DFT results

The reaction O-H* + HfCp(NMe2)3 → O-Hf(C5H5)(NMe2)2* + HNMe2 (HfCp(NMe2)3 = (cyclopentadienyl)tris(dimethylamido)hafnium) at a full inhibitor layer of benzotriazole (bound by benzotriazole + OH* → C6H4N3* + H2O; 2.1 per nm²) on amorphous SiO2 with 4.1 OH/nm² (supercell area of 1.45 nm²) was studied in HSE06-D3(BJ)//r2SCAN+rVV10 (remark: not checked against measurements; from a constrained structure, not a true saddle; one patch of a glass that a learned potential made; the slab has a lower form; the top may be a constrained point on the way into the layer), where its transition-state energy relative to the separated reactants equals -0.65 eV and its ΔETS, inhibited minus uninhibited surface, each at its best site equals 1.01 eV.

Within r2SCAN+rVV10, the reaction AlMe3 → C3H8Al* + H* (by C-H scission; AlMe3 = trimethylaluminium) at a full inhibitor layer of acetic acid (bound by AcOH → C2H3O2* + ½ H2; 7.6 per nm²) on bare Ru(0001) (1.57 nm² cell) (remark: not checked against measurements; from a constrained structure, not a true saddle; the inhibitors move aside, over an unknown barrier) is found to have a transition-state energy relative to the separated reactants of 2.26 eV, a barrier height measured from the adsorbed state of 3.09 eV and a ΔETS, inhibited minus uninhibited surface, each at its best site of 3.98 eV.